Within PBEsol on HSE06 geometries, the Mo–Ga complex (Mo_In–Ga_In) in c-In2O3 (charge +2, spin 1/2, on the In site with 6 O at a mean 2.19 Å and the In site with 6 O at a mean 2.19 Å, about C1 symmetry, nucleus: Mo with 6 O at 1.82 to 2.21 Å, part of the defect and with the most spin) (remark: transition-metal guests' couplings missed their lab check; the orbital term is left out, and may be large) is found to have a ⁹⁵Mo Fermi contact coupling of 48.5 MHz and an anisotropic ⁹⁵Mo hyperfine constant b (A∥ = a + 2b) of 26.6 MHz.